Calculated properties

| Crystal | Case | Theory | Remark | Result |
|---|---|---|---|---|
| wurtzite GaN with Sc on 8.33% of the cation sites | stress-free, one quasi-random Ga44Sc4N48 cell, single domain | LDA | not checked against measurements | elastic constant C11 340 GPa; elastic constant C12 141 GPa; elastic constant C13 112 GPa; elastic constant C33 357 GPa; elastic constant C44 89 GPa |
| wurtzite GaN alloyed with Mg and Ti at 25% and 25% of the cation sites, respectively | zero pressure, one Ga₂₄Mg₁₂Ti₁₂N₄₈ SQS, single-domain state | r2SCAN | not checked against measurements | elastic constant C11 280 GPa; elastic constant C12 127 GPa; elastic constant C13 111 GPa; elastic constant C33 248 GPa; elastic constant C44 78 GPa |
| zinc-doped Hf₀.₅Zr₀.₅O₂ in the polar Pca2_1 phase, Zn on 3.12% of cation sites with compensating V_O on 1.56% of O sites | (001) layer strained biaxially by 0%, random alloy modelled by a single Zr₁₆Hf₁₅ZnO₆₃ SQS, no domain walls, long axis as 1 and polarization direction as 3, fluorite taken as the nonpolar reference | r²SCAN+rVV10 | not checked against measurements | elastic constant C11 368 GPa; elastic constant C22 385 GPa; elastic constant C33 385 GPa; elastic constant C23 128 GPa; elastic constant C13 112 GPa; elastic constant C12 142 GPa |
| wurtzite AlN with Mg on 16.7% of the cation sites and Hf on 16.7% of the cation sites | (0001) film at +2% biaxial strain, one quasi-random Al32Mg8Hf8N48 cell, single domain | LDA | not checked against measurements | elastic constant C11 290 GPa; elastic constant C12 133 GPa; elastic constant C13 128 GPa; elastic constant C33 160 GPa; elastic constant C44 110 GPa |
| wurtzite AlN alloyed with Zn and Ti at 8.33% and 8.33% of the cation sites, respectively | (0001) film, biaxial strain ε = +2%, one Al₄₀Zn₄Ti₄N₄₈ quasirandom cell, no domain walls | LDA | not checked against measurements | elastic constant C11 336 GPa; elastic constant C12 125 GPa; elastic constant C13 119 GPa; elastic constant C33 256 GPa; elastic constant C44 112 GPa |
| wurtzite AlN alloyed with Ca and Ti at 25% and 25% of the cation sites, respectively | zero pressure, one Al₂₄Ca₁₂Ti₁₂N₄₈ SQS, single-domain state | HSE06 | not checked against measurements | elastic constant C11 251 GPa; elastic constant C12 130 GPa; elastic constant C13 114 GPa; elastic constant C33 198 GPa; elastic constant C44 80 GPa |
| polar orthorhombic ZrO₂ with Si substituting for 6.25% of the cations | (001) layer strained biaxially by -1%, random alloy modelled by a single Zr₃₀Si₂O₆₄ SQS, no domain walls, long axis as 1 and polarization direction as 3, fluorite taken as the nonpolar reference | PBEsol | not checked against measurements | elastic constant C11 325 GPa; elastic constant C22 362 GPa; elastic constant C33 379 GPa; elastic constant C23 132 GPa; elastic constant C13 111 GPa; elastic constant C12 134 GPa |
| yttrium-doped HfO₂ in the polar Pca2_1 phase, Y on 6.25% of cation sites with compensating V_O on 1.56% of O sites | no applied stress, random alloy modelled by one Hf₃₀Y₂O₆₃ SQS, single-domain, axis convention: 1 the longest axis, 3 parallel to P on the fluorite-referenced branch | r²SCAN+rVV10 | not checked against measurements | elastic constant C11 388 GPa; elastic constant C22 398 GPa; elastic constant C33 393 GPa; elastic constant C23 130 GPa; elastic constant C13 119 GPa; elastic constant C12 153 GPa |
| wurtzite ZnO alloyed with Li and B at 8.33% and 8.33% of the cation sites, respectively | zero pressure, one Zn₄₀Li₄B₄O₄₈ SQS, single-domain state | r²SCAN+rVV10 | not checked against measurements | elastic constant C11 169 GPa; elastic constant C12 97 GPa; elastic constant C13 89 GPa; elastic constant C33 190 GPa; elastic constant C44 36 GPa |
| Pca2_1 HfO₂:(Y,Sc) with 3.12% Y and 3.12% Sc on the cation sublattice and 1.56% charge-compensating V_O on the O sublattice | no applied stress, random alloy modelled by one Hf₃₀YScO₆₃ SQS, single-domain, axis convention: 1 the longest axis, 3 parallel to P on the fluorite-referenced branch | r2SCAN | not checked against measurements | elastic constant C11 371 GPa; elastic constant C22 400 GPa; elastic constant C33 401 GPa; elastic constant C23 132 GPa; elastic constant C13 111 GPa; elastic constant C12 144 GPa |
| Lu,Ta-codoped polar orthorhombic ZrO₂ (Pca2₁) with 3.12% Lu and 3.12% Ta on the cation sites | no applied stress, random alloy modelled by one Zr₃₀LuTaO₆₄ SQS, single-domain, axis convention: 1 the longest axis, 3 parallel to P on the fluorite-referenced branch | r²SCAN+rVV10 | not checked against measurements | elastic constant C11 372 GPa; elastic constant C22 386 GPa; elastic constant C33 372 GPa; elastic constant C23 125 GPa; elastic constant C13 109 GPa; elastic constant C12 145 GPa |
| wurtzite Al₀.₇₅Sc₀.₂₅N alloyed with Zn and Zr at 8.33% and 8.33% of the cation sites, respectively | zero pressure, one Al₂₈Sc₁₂Zr₄Zn₄N₄₈ SQS, single-domain state | HSE06 | not checked against measurements | elastic constant C11 298 GPa; elastic constant C12 145 GPa; elastic constant C13 132 GPa; elastic constant C33 203 GPa; elastic constant C44 96 GPa |
| lanthanum-doped Hf₀.₅Zr₀.₅O₂ in the polar Pca2_1 phase, La on 6.25% of cation sites with compensating V_O on 1.56% of O sites | (001) layer strained biaxially by -1%, random alloy modelled by a single Hf₁₅Zr₁₅La₂O₆₃ SQS, no domain walls, long axis as 1 and polarization direction as 3, fluorite taken as the nonpolar reference | LDA | not checked against measurements | elastic constant C11 406 GPa; elastic constant C22 371 GPa; elastic constant C33 381 GPa; elastic constant C23 138 GPa; elastic constant C13 140 GPa; elastic constant C12 174 GPa |
| wurtzite GaN with Ca on 16.7% of the cation sites and Ti on 16.7% of the cation sites | (0001) film at 0% biaxial strain, one quasi-random Ga32Ca8Ti8N48 cell, single domain | r²SCAN+rVV10 | not checked against measurements | elastic constant C11 262 GPa; elastic constant C12 129 GPa; elastic constant C13 110 GPa; elastic constant C33 242 GPa; elastic constant C44 68 GPa |
| Zn-substituted wurtzite AlN, 18.8% on cation sites, with 6.25% of N sites vacant to compensate | zero pressure, one Al₃₉Zn₉N₄₅ SQS, single-domain state | HSE06 | not checked against measurements | elastic constant C11 321 GPa; elastic constant C12 122 GPa; elastic constant C13 100 GPa; elastic constant C33 303 GPa; elastic constant C44 94 GPa |
| polar orthorhombic Pca2_1 phase of HfO₂ with 12.5% of its cations replaced by Y plane by plane in adjacent planes normal to its a axis and 3.12% of its O sites vacant for charge compensation | σ = 0, Hf₂₈Y₄O₆₂ simulation cell, monodomain, direction 1 = longest axis, direction 3 = +P defined from the fluorite structure | PBEsol | not checked against measurements | elastic constant C11 358 GPa; elastic constant C22 377 GPa; elastic constant C33 372 GPa; elastic constant C23 129 GPa; elastic constant C13 119 GPa; elastic constant C12 148 GPa |
| cation–anion codoped Pca2₁ ZrO₂ (Ga on 6.25% of cation sites, F on 3.12% of anion sites) | no applied stress, random alloy modelled by one Zr₃₀Ga₂O₆₂F₂ SQS, single-domain, axis convention: 1 the longest axis, 3 parallel to P on the fluorite-referenced branch | r2SCAN | not checked against measurements | elastic constant C11 302 GPa; elastic constant C22 370 GPa; elastic constant C33 382 GPa; elastic constant C23 126 GPa; elastic constant C13 91 GPa; elastic constant C12 111 GPa |
| wurtzite GaN with Zn on 25% of the cation sites and Si on 25% of the cation sites | stress-free, one quasi-random Ga24Zn12Si12N48 cell, single domain | PBEsol | not checked against measurements | elastic constant C11 335 GPa; elastic constant C12 128 GPa; elastic constant C13 100 GPa; elastic constant C33 380 GPa; elastic constant C44 90 GPa |
| polar orthorhombic (Pca21) ZrO2 with Ga on 6.25% of the cation sites and Ta on 6.25% of the cation sites | stress-free, one quasi-random Zr28Ga2Ta2O64 cell, single domain, axis 1 the long one and 3 along the polarization as counted from fluorite | HSE06 | not checked against measurements | elastic constant C11 278 GPa; elastic constant C22 383 GPa; elastic constant C33 391 GPa; elastic constant C23 126 GPa; elastic constant C13 75 GPa; elastic constant C12 103 GPa |
| wurtzite GaN alloyed with Li and Zr at 2.08% and 4.17% of the cation sites, respectively | zero pressure, one Ga₄₅Zr₂LiN₄₈ SQS, single-domain state | PBEsol | not checked against measurements | elastic constant C11 321 GPa; elastic constant C12 126 GPa; elastic constant C13 98 GPa; elastic constant C33 341 GPa; elastic constant C44 85 GPa |
| wurtzite GaN with Zn on 4.17% of the cation sites and Ge on 4.17% of the cation sites | stress-free, one quasi-random Ga44Zn2Ge2N48 cell, single domain | PBEsol | not checked against measurements | elastic constant C11 340 GPa; elastic constant C12 127 GPa; elastic constant C13 93 GPa; elastic constant C33 377 GPa; elastic constant C44 90 GPa |
| calcium-doped ZrO₂ in the polar Pca2_1 phase, Ca on 3.12% of cation sites with compensating V_O on 1.56% of O sites | (111) layer strained biaxially by -2%, random alloy modelled by a single Zr₃₁CaO₆₃ SQS, no domain walls, long axis as 1 and polarization direction as 3, fluorite taken as the nonpolar reference | r2SCAN | not checked against measurements | elastic constant C11 389 GPa; elastic constant C22 386 GPa; elastic constant C33 378 GPa; elastic constant C23 131 GPa; elastic constant C13 127 GPa; elastic constant C12 161 GPa |
| polar orthorhombic (Pca21) Hf0.5Zr0.5O2 with Nd on 12.5% of the cation sites and compensating vacancies on 3.12% of the O sites | stress-free, one quasi-random Hf14Zr14Nd4O62 cell, single domain, axis 1 the long one and 3 along the polarization as counted from fluorite | HSE06 | not checked against measurements | elastic constant C11 293 GPa; elastic constant C22 367 GPa; elastic constant C33 370 GPa; elastic constant C23 128 GPa; elastic constant C13 98 GPa; elastic constant C12 126 GPa |
| wurtzite-type Al₀.₇₅Sc₀.₂₅N with lanthanum substituted on 8.33% of the cation sites | (0001) film, biaxial strain ε = +2%, one Al₃₂Sc₁₂La₄N₄₈ quasirandom cell, no domain walls | PBEsol | not checked against measurements | elastic constant C11 240 GPa; elastic constant C12 123 GPa; elastic constant C13 117 GPa; elastic constant C33 176 GPa; elastic constant C44 88 GPa |